Computed values

hybrid DFT (HSE06) predicts that CaInAlF6 in P312 has a calculated bandgap of 5.24 eV.
r2SCAN+D3(BJ) gives ZrPt2Se6 in P-3m1 a unit-cell edge length a of 3.737 Å, a c-axis length of 16.75 Å, a density of 7.831 g/cm³ and an average distance from each atom to its closest neighbor of 2.569 Å.